formula  functional  remark  activation barrier relative to the adsorbed reactant [eV]
the reaction HCO* → CH* + O* on Ru(0001)  optB88-vdW//rev-vdW-DF2  the same calculation in rev-vdW-DF2 missed its lab check  0.83
the reaction Ir(cyclo[CCH2CH2CHCHCH2CH2CH])(Cp)* → Ir(Cp)* + cyclo[CCH2CH2CHCHCH2CH2CH]* on Ir(211)  rev-vdW-DF2  this method missed its lab check; the barrier may be far too high, as the path may not begin at the reactant's lowest pose  0.99